Crystal & Symmetry & System & Method & Result & measured \\
\hline
La$_{2}$B$_{8}$O$_{15}$ & P2/c & - & DFT-r2SCAN & ε(0) 11.9 & - \\
zinc-blende CdTe & F-43m & bands: hse06, direction: fastest, kelvin: 300, field: 100, length: 50 & ensemble Monte Carlo (on r2SCAN's valleys corrected by HSE06) & maximum electron drift velocity 1.48 10⁷ cm/s; field strength at which the electron drift velocity rises to 90% of its maximum 9.7 kV/cm; threshold field E$_{th}$ for peak electron velocity 12 kV/cm; electron velocity roll-off from the peak field E$_{p}$ to 2E_p 35 %; electron drift velocity v$_{d}$ at E = 100 kV/cm 0.45 10⁷ cm/s; mean electron energy ⟨E⟩ (F = 100 kV/cm) 1.374 eV & - \\
(113) TaMo surface & P4/nmm & - & DFT-r2SCAN & specific surface energy 3.21 J m-2 & - \\
Ta$_{3}$Tc & P4/nmm & - & DFT-r2SCAN & ΔH$_{f}$ -0.33 eV atom⁻¹ & - \\
BaFe$_{2}$N$_{2}$ & Cmmm & - & DFT-r2SCAN & magnetic moment per atom 0.00 Bohr magnetons per atom & - \\
Fe$_{4}$Ni$_{3}$ & P-1 & - & r2SCAN, with independent particles & Im(ñ) of the film at 193 nm 1.64; optical constant n of the film at a wavelength of 193 nm 1.08; film thickness required to reach an optical density of 3 at 193 nm 68 nm & - \\
Y$_{2}$GaSi$_{2}$ & Immm & - & DFT-r2SCAN & calculated E$_{g}$ 0.00 eV & - \\
SrTl$_{4}$Te & Cmcm & start: r²SCAN & G₀W₀@r2SCAN & G0W0 electron lifetime at 2 eV 8.7 fs; inelastic mean free path (IMFP) of 2 eV electrons from G₀W₀ 6.2 nm; quasihole lifetime at 2 eV from one-shot GW 14.6 fs; G0W0 hole inelastic mean free path at 2 eV 5.0 nm; inelastic mean free path (IMFP) of 5 eV electrons from G₀W₀ 1.5 nm & - \\
Sr2MgH4F2 & I4/mmm & - & G₀W₀@r2SCAN & fast impact-ionisation onset E$_{onset}$ (electrons, G0W0) 9.1 eV; calculated G₀W₀ bandgap E$_{g}$ entering the impact ionisation rates 2.50 eV; onset energy of fast impact ionization for holes (G0W0) 16.5 eV; G0W0 quasiparticle lifetime of electrons 15 eV above the conduction band minimum 1.09 fs & - \\
KNaCaSiS4 & Cc & - & DFT-HSE06 & calculated minimum vertical gap between the valence and conduction bands 4.21 eV; calculated density 2.29 g/cm3; formation energy ΔE$_{cp}$ relative to the most competing phases 21 meV/atom & - \\
Li6Os8Ir7 & P-3m1 & - & DFT-r2SCAN & volume 13.8 Å³ per atom & - \\
ScZr$_{2}$B$_{2}$N$_{2}$ & R-3m & - & optB86b-vdW & volume 11.0 Å³ per atom & - \\
Li$_{2}$MgSnTe$_{4}$ & I-4 & - & Meep, on r2SCAN+rVV10 with the gap of HSE06 & wire-grid PER at 248 nm 49.5 dB; wire-grid polarizer transmittance at 248 nm 39 % & - \\
Bi$_{2}$FeGaO$_{6}$ & Pc & - & r2SCAN+U & maximum longitudinal piezoelectric stress coefficient 5.14 C/m²; highest longitudinal piezoelectric charge constant 135.2 pC/N; largest shear piezoelectric strain constant 270.1 pC/N; piezoelectric d coefficient for hydrostatic loading 28.6 pC/N; max. clamped-film piezoelectric constant e31,f 7.67 C/m² & - \\
Y$_{3}$InRh$_{4}$O$_{12}$ & Pm & gap: HSE06 & Meep, on r2SCAN with the gap of HSE06 & mask ΔBF between two pitches 12.1 nm; dense-line contrast of the mask 100 % & - \\
YMg$_{3}$Hf$_{12}$C$_{4}$N$_{12}$ & R-3m & - & DFT-r2SCAN & ΔH$_{f}$ -1.66 eV atom⁻¹ & - \\
(331) Laves phase KBi$_{2}$ surface & - & - & DFT-r2SCAN & specific surface energy 0.23 J m-2 & - \\
GdScN$_{2}$ & R-3m & - & DFT-r2SCAN & ΔH$_{f}$ -1.90 eV atom⁻¹ & - \\
Mo$_{2}$S$_{3}$ & P-1 & - & r2SCAN+rVV10 & calculated density 5.77 g/cm3; formation energy ΔE$_{cp}$ relative to the most competing phases 42 meV/atom; energy of cohesion 5.10 eV atom⁻¹ & Mo2S3 (P21/m): density = 5.91 g/cm³ (288 K) \\
Li$_{3}$Mn$_{4}$Co$_{5}$Sb$_{4}$ & P-43m & - & phonons alone in PBEsol, with the spins held in order, at 300 K & resistivity due to electron-phonon scattering at 300 K 23.47 micro-ohm cm; electron mean free path due to electron-phonon scattering at 300 K 9.4 nm & - \\
Ra$_{2}$BaCoO$_{4}$(O$_{2}$) & P-1 & - & r2SCAN+U & shear modulus G 23 GPa; E 60 GPa & - \\
Na$_{2}$Ba$_{4}$Sn$_{7}$Sb$_{2}$O$_{24}$ & P-1 & - & DFT-r2SCAN & ΔH$_{f}$ -2.09 eV atom⁻¹ & - \\
NaAg7Ta8O24 & Pm & - & DFT-r2SCAN & shear modulus G 68 GPa; E 181 GPa & - \\
(310) Sr$_{3}$SnO$_{4}$ surface & I-43m & - & DFT-r2SCAN & specific surface energy 0.67 J m-2 & - \\
Ba$_{2}$Nd$_{7}$P$_{6}$ & C2/m & - & r2SCAN+rVV10 & volume 31.0 Å³ per atom & - \\
rhombohedral LaGaO$_{3}$ & R-3c & - & DFT-r2SCAN & lattice thermal conductivity along the most conductive direction at 300 K (BTE, r2SCAN) 4.02 W m⁻¹ K⁻¹ & - \\
(010) MgAl$_{2}$SiAs$_{4}$ surface & Pmn2$_{1}$ & - & DFT-r2SCAN & ionization potential 5.63 eV & - \\
CaTiO3 & R-3c & wavelength: 193 & DFT-HSE06 & real part of the complex refractive index at 193 nm from HSE06 bands 2.18; optical birefringence at a wavelength of 193 nm based on the HSE06 electronic structure 0.137 & - \\
ordered CdSe$_{0.2}$S$_{0.8}$ & R3m & - & r2SCAN+rVV10 & volume 25.7 Å³ per atom & - \\
CuCo$_{2}$AuO$_{4}$ & P-6m2 & temperature: 300 & r2SCAN+U & lattice thermal conductivity along the most conductive direction at 300 K (BTE, r2SCAN+U) 80.46 W m⁻¹ K⁻¹; r2SCAN+U BTE mean phonon thermal conductivity at 300 K neglecting phonon-isotope scattering 66.26 W m⁻¹ K⁻¹; four-phonon contribution to the total scattering rate of heat-carrying phonons at 300 K (BTE, r2SCAN+U) 7.8 %; Λ$_{50}$ (r2SCAN+U phonon BTE, 300 K) 83.5 nm; lattice thermal conductivity along the a axis at 300 K from the Boltzmann transport equation with r2SCAN+U 80.46 W m⁻¹ K⁻¹; b-axis lattice thermal conductivity κ$_{l}$ at T = 300 K from Boltzmann transport theory at the r²SCAN+U level 80.46 W m⁻¹ K⁻¹ & - \\
Re$_{8}$CuAl$_{5}$ & P4mm & - & DFT-r2SCAN & shear modulus G 139 GPa; E 352 GPa & - \\
(105) ordered Zr$_{0.75}$Ti$_{0.25}$O$_{2}$ surface & I-42m & - & DFT-r2SCAN & specific surface energy 1.44 J m-2 & - \\